Computed values

When a neutral Au-on-Sn antisite in monoclinic Sr3Au2Sn2 (C2/m) (28-atom cell, from the pure elements) is calculated with rev-vdW-DF2 (remark: doubtful: it includes the strain energy of another functional's geometry), the defect formation energy is 0.02 eV.
We ran r2SCAN meta-GGA on a neutral Pd-on-Mg antisite in hexagonal MgHfPd2 (P6_3/mmc) (32-atom cell, from the pure elements) and found that its defect formation energy is 0.14 eV.
When a neutral Se-on-Te antisite in Rb2TeSe2 (Cc) (30-atom cell, from the pure elements) is calculated with GGA-PBEsol, the defect formation energy is 0.14 eV.
When a neutral Ru vacancy (14-fold site) in tetragonal Ru2RhNi2Al5 (P4mm) (40-atom cell, from the pure elements) is calculated with MACE-MPA-0 (machine-learned potential), the defect formation energy is 1.33 eV.